r²SCAN gives YSc4AlN6 [P3m1] a volume per atom of 11.4 Å^3/atom.
r²SCAN gives BeNa2GeS4 [#82] a calculated lowest direct bandgap of 3.562 eV.
BEEF-vdW gives MgAg2HfSe4 [#82] (remark: without LO-TO splitting) an ω_max(Γ) of 252 1/cm.
GGA-PBEsol predicts that CoFe3Ni4 [#123] has a density of states N(E) averaged over approximately EF ± 0.2 eV of 0.758 states/eV per atom, a spin polarization near EF of -45.23 % and a largest local magnetic moment (spin contribution) of 2.510 Bohr magnetons.
LDA predicts that a 2D sheet of MgCl2 (anhydrous magnesium chloride) (+0.5% biaxial strain in its plane) (remark: without LO-TO splitting) has an ω_max(Γ) of 403 1/cm.
TM gives MnRhCoSi [#216] a calculated energy gap of 0.00 eV.
rev-vdW-DF2 predicts that GeBr4 (tetrabromogermane) [#15] has a calculated energy gap of 2.57 eV.
rev-vdW-DF2 predicts that WPt2Se3Te3 [Cm] (at 4 GPa) has a density of states N(E) averaged over approximately EF ± 0.2 eV of 0.628 states/eV per atom.